trigonal Co₃SiGe₂ in P3̄m1 by MS2 (remark: doubtful: it includes the strain energy of another functional's geometry) → excess enthalpy over a mechanical mixture of Pm3̄m CoSi and Pm3̄m CoGe 21.19 meV/atom